[PET-OMAD-S (machine-learned potential)] Cd2Mg4Se3S3 (space group P1, triclinic): minimum optical phonon frequency ω_min at the Γ point (imaginary modes negative) = 43.69 1/cm
[SevenNet-l3i5 (machine-learned potential)] Lu6Cu2ZnAg3 intermetallic (space group I4mm, tetragonal): minimum optical phonon frequency ω_min at the Γ point (imaginary modes negative) = 40.33 1/cm
[PBEsol] MgZn3SeTe3 (space group Amm2, orthorhombic): minimum optical phonon frequency ω_min at the Γ point (imaginary modes negative) = 32.65 1/cm
[PBEsol] Sr2MgCd3 intermetallic (space group Cm, monoclinic): minimum optical phonon frequency ω_min at the Γ point (imaginary modes negative) = 63.07 1/cm
[MACE-MPA-0 (machine-learned potential)] Li2HSbS4 (space group P1, triclinic): minimum optical phonon frequency ω_min at the Γ point (imaginary modes negative) = 91.72 1/cm
[PBEsol] Sr2Ni3Ag4 intermetallic (space group Fmmm, orthorhombic): minimum optical phonon frequency ω_min at the Γ point (imaginary modes negative) = 38.98 1/cm
[PET-OMAD-S (machine-learned potential)] Cu2SiP2 (space group I-42d): minimum optical phonon frequency ω_min at the Γ point (imaginary modes negative) = -65.15 1/cm
[SevenNet-l3i5 (machine-learned potential)] ScPdGa intermetallic (space group P-6m2, hexagonal): minimum optical phonon frequency ω_min at the Γ point (imaginary modes negative) = 87.53 1/cm
[MACE-MPA-0 (machine-learned potential)] Ba5As2OTe (space group P4/mmm, tetragonal): minimum optical phonon frequency ω_min at the Γ point (imaginary modes negative) = 29.86 1/cm
[SevenNet-l3i5 (machine-learned potential)] BaLaTi2S5 (space group P4/mmm): minimum optical phonon frequency ω_min at the Γ point (imaginary modes negative) = 44.80 1/cm
[MACE-MPA-0 (machine-learned potential)] ZrW2CrC4 (zirconium tungsten chromium carbide) (space group R3m, rhombohedral): minimum optical phonon frequency ω_min at the Γ point (imaginary modes negative) = -41.04 1/cm
[PET-OMat-S (machine-learned potential)] CrPt4PdP (chromium platinum palladium phosphide) (space group P4/mmm, tetragonal): minimum optical phonon frequency ω_min at the Γ point (imaginary modes negative) = 58.71 1/cm